Computed values

the reaction Ir(cod)(Cp)* → Ir(cyclo[CCHCHCHCH])(cod)* + H* on Ir(111) precovered with 1.2 (Cp) per nm² (1.61 nm² cell, cod: 1,5-cyclooctadiene) was studied in harmonic transition-state theory on rev-vdW-DF2 (remark: this method missed its lab check on clean surfaces' barriers; any barrier to entering the layer is left out; may be too fast, as any rise to the separated fragments isn't counted), where its log10 γ (reaction probability per gas-phase collision with the surface, no blocking by the layer, 300 °C) equals 0.0. the elementary step MoCl$_{4}$* → MoCl$_{3}$* + Cl* on Si-covered Mo(321) with 5.4 preadsorbed Si atoms per nm² (1.11 nm² cell) was studied in harmonic transition-state theory on rev-vdW-DF2 (remark: this method missed its lab check on clean surfaces' barriers; may be too fast, as any rise to the separated fragments isn't counted), where its log10 of the reactive sticking coefficient at 300 °C equals 0.0.